DFT results

We ran optB86b-vdW on stannite-type copper manganese tin sulfide (remark: doubtful: it includes the strain energy of another functional's geometry) and found that its ΔHf is -0.5 eV atom⁻¹.
When TiTaW2 (space group P4/mmm) is calculated with DFT-PBEsol, the ΔHf is 0.0 eV atom⁻¹.